hybrid DFT (HSE06) predicts that Rb2Mg2BiAs in P4mm has a computed direct gap E_g^dir of 1.23 eV, a bandgap calculated with spin–orbit coupling (SOC) of 0.70 eV and a computed smallest direct gap including spin–orbit coupling (SOC) of 0.76 eV.

hybrid DFT (HSE06) gives CsSrSbBr6 in P312 a computed direct gap E_g^dir of 3.77 eV, a bandgap calculated with spin–orbit coupling (SOC) of 3.49 eV and a computed smallest direct gap including spin–orbit coupling (SOC) of 3.50 eV.

hybrid DFT (HSE06) gives CdPa2O6 in Immm a computed direct gap E_g^dir of 4.25 eV, a bandgap calculated with spin–orbit coupling (SOC) of 4.19 eV and a computed smallest direct gap including spin–orbit coupling (SOC) of 4.19 eV.

hybrid DFT (HSE06) predicts that Mg2GaCrN4 in Pmn2_1 has a computed direct gap E_g^dir of 2.14 eV.

hybrid DFT (HSE06) predicts that C10H16O in P21 has a computed direct gap E_g^dir of 5.46 eV and a bandgap calculated with spin–orbit coupling (SOC) of 5.42 eV.

hybrid DFT (HSE06) predicts that CaVF4 in I41md has a computed direct gap E_g^dir of 3.43 eV.

hybrid DFT (HSE06) gives Rb2VAs2 in Ibam a computed direct gap E_g^dir of 0.82 eV.

hybrid DFT (HSE06) gives Rb3AcBi2S6 in C2/m a computed direct gap E_g^dir of 3.01 eV, a bandgap calculated with spin–orbit coupling (SOC) of 2.34 eV and a computed smallest direct gap including spin–orbit coupling (SOC) of 2.34 eV.